First-principles data

At the r2SCAN level, NiFeZrSc in P4mm shows an absolute value of the nuclear quadrupole coupling constant of nickel of 4.88 MHz and a highest Ni NQR frequency of 2.44 MHz.
At the r2SCAN level, Zn3AuMn in Cmcm shows a magnitude of the Mn spin magnetic moment with spin-orbit coupling of 3.96 μ_B.
At the r²SCAN+U level, CsFeS2O8 in P-3m1 shows a net magnetization of 0.0 μB per atom.
According to r2SCAN, Bi2Ag4Sr in R-3m has an absolute value of the nuclear quadrupole coupling constant of bismuth of 89.0 MHz and a highest Bi NQR frequency of 14.8 MHz.